Calculated properties

Calculations on Au4Zr (space group I4/m) with LDA (remark: doubtful: it includes the strain energy of another functional's geometry) yield a ΔEf of -0.46 eV per atom.

Calculations on Al4Ni2AgIr (space group I4mm) with r2SCAN yield a cell volume per atom of 13.3 Å^3/atom.

With HSE06, we obtain for TiCo2Al5 (space group I4/mmm) a frequency of the lowest Γ-point optical mode (negative values denote imaginary frequencies) of 182.5 cm-1.

Calculations on FeLa2MgSe6 (space group R-3) with r2SCAN yield a net spin moment of 0.41 μB per atom.

With MACE-MPA-0 (machine-learned potential), we obtain for SrGeOSe2 (space group P212121) a ΔEf of -1.51 eV per atom.

Calculations on Bi3Se3O (space group P63/m) with WC (remark: doubtful) yield a near-Fermi-level density of states (DOS, window half-width ≈ 0.4 eV) of 0.304 states/eV per atom.

With PBEsol, we obtain for Ga2Co4MnV (space group R-3m) a calculated band gap Eg of 0.00 eV.

With Stillinger-Weber (force field), we obtain for Cd5S2SeTe2 (space group Cm) a shear modulus (VRH average) of 27.49 GPa, an E_Hill of 69.80 GPa, a Voigt-Reuss-Hill Poisson ratio ν_VRH of 0.270, a longitudinal wave speed cL in a polycrystal of 3.967 km s⁻¹, an aggregate shear-wave velocity VS of 2.228 km s⁻¹ and a ΘD (elastic) of 240.8 K.

With r2SCAN, we obtain for Sn4SeS3 (space group Pm) a cell volume per atom of 25.9 Å^3/atom.

With MACE-MPA-0 (machine-learned potential), we obtain for CdCuO2 (space group I-42d) a ΔEf of -0.80 eV per atom.

With PBEsol, we obtain for PtHf2Si2 (space group Immm) a D_calc of 12.47 g/cc, an average nearest-neighbor distance of 2.517 Å, a unit cell dimension a of 3.771 Å, a length of lattice vector b of 5.341 Å, a lattice constant c of 8.044 Å and an average of the 15 shortest interatomic distances from the Hf site of 3.047 Å.

With PET-OMat-S (machine-learned potential), we obtain for CuAu7 (space group I4/mmm) a ΔEf of -0.02 eV per atom.

Calculations on NiFe (space group R-3m) with PBEsol yield an orbital magnetic moment μL of the most magnetic species of 0.069 μB.

With r²SCAN+SOC, we obtain for Hf3C2 (space group P-3m1) a near-Fermi-level density of states (DOS, window half-width ≈ 0.2 eV) of 0.540 states/eV per atom.

Calculations on RhIrMoTa (space group Pmmm) with OFR2 yield a ΔEf of -0.42 eV per atom.

With r2SCAN, we obtain for CuIr2Hf (space group P4/mmm) a ΔEf of -0.68 eV per atom.